Simulation summary

Compound, Symmetry, Case, Theory, Result, measured
CrCl3 (chromium(III) chloride), No. 167, using the MoCl3 cell parameters, LDA+U+SOC, "largest spin moment on one atom 3.051 μB; largest orbital moment on one atom, in size 0.037 μB", unstrained CrCl3 (vacancy-ordered CdCl2 type): ordered moment = 3 μB (for Cr)
InZn2AgSr, No. 44, -, MACE-MPA-0 (machine-learned potential), shear modulus (Hill average) 16.47 GPa; Young's modulus (Hill average) 43.68 GPa; Poisson's ratio (Hill average) 0.326; longitudinal speed of sound in a polycrystal 3.199 km/s; transverse speed of sound in a polycrystal 1.626 km/s; elastic Debye temperature 189.4 K, -